FeSi4As4 in #1, N_As defect, site 1a at 0.76 0.66 0.57 | r2SCAN with HSE06 band edges (remark: further charges may be stable) | transition level above valence band (0/-2) 1.55 eV | transition level below conduction band (0/-2) 0.20 eV
neodymium telluride (Nd2Te3) in #62, (0 0 1) slab, half a layer of Nd termination above Te, from the bulk band edges | HSE06 (remark: 4f levels left out) | ionization potential 4.48 eV
Y5In2Bi2 in Cmce, dilute Sr solute | r2SCAN+rVV10 (remark: it replaces Y; with a chemical potential of -0.63 eV for the replaced atom) | heat of solution from its element -0.48 eV
Mn3Al5 intermetallic in #139, neutral V_Mn defect, site 2a at 0 0 0, Mn-rich | r²SCAN | unrelaxed formation energy 1.50 eV | change of net moment 3.4 μB
alpha-Al2O3 in R-3c, Cl on O's site next to a vacancy of Al | HSE06 (remark: Cl_O–v_Al(+2) can rearrange into a lower defect; Cl_O–v_Al can rearrange into a lower defect; the host may rearrange around v_Al(+1); v_Al can rearrange into a lower defect) | binding energy (positive if they attract) (Cl_O(+1) + v_Al(+1) → Cl_O–v_Al(+2)) 2.81 eV
Ti2Te3Se in Pm, (001) surface, ending in Te over Se and, on the other side, ending in 2 Te over 2 Ti | r2SCAN+rVV10 | mean surface energy 0.18 J/m² | cleavage energy 22.3 meV/Å² | mean tensile surface stress averaged over directions 0.1 N/m
SrAu6In4 in P-6, (0001) surface, ending in SrAu3In over Au3In3 and, on the other side, ending in Au3In3 over SrAu3In | r²SCAN | mean surface energy 0.76 J/m² | mean tensile surface stress averaged over directions 1.5 N/m
Fe3C-type Pt3Si, dilute solid solution of iron | r²SCAN (remark: it replaces Si) | heat of solution at saturation 0.70 eV | change of volume 0.4 Å³ per solute atom | solute moment 3.5 μB
Cu2MnTi3S8 in R-3m, (01-12) surface, ending in MnTiS4 over Cu | r²SCAN | work function 5.46 eV
Ag2CdSiTe4 in #121, V_Si defect, in the growth that favours it most | r2SCAN+rVV10 with HSE06 band edges (remark: further charges may be stable) | formation energy with Fermi level at valence band top (charge -4) 5.90 eV
rocksalt PbTe(1 0 0) surface in #225, PbTe termination above PbTe, from the bulk band edges | r2SCAN+rVV10 | electron affinity 3.80 eV [observed: PbTe (Fm-3m): electron affinity = 4.6 eV]
HfCo2Si2 in I4/mmm, (101) surface, ending in half a plane of Hf over Co | r²SCAN | tensile surface stress averaged over directions 0.4 N/m